First-principles data

PBEsol predicts that trigonal AlBN2 (space group P3m1) (biaxially strained by -1% in the (0001) plane) has a volume of 8.0 A^3/atom.
PBE gives cubic calcium iron hydride (space group Fm-3m) (remark: without LO-TO splitting) a maximum zone-center phonon frequency (no LO-TO splitting) of 1714 cm^-1.
PBEsol predicts that rhombohedral Co3NiSi8 (space group R-3m) (biaxially strained by -2% in the (0001) plane) has a unit-cell edge length a of 3.686 angstrom, a c-axis length of 37.53 angstrom, a calculated density of 5.190 g/cm3, a mean nearest-neighbour distance of 2.272 angstrom, a smallest first-neighbour distance of silicon of 2.255 angstrom and a maximum distance from Si to its first-shell neighbors of 2.658 angstrom.
PBE+U predicts that triclinic Ag5Sb2Ni3O10 (space group P-1) has a magnetic moment of 0.10 μB per atom.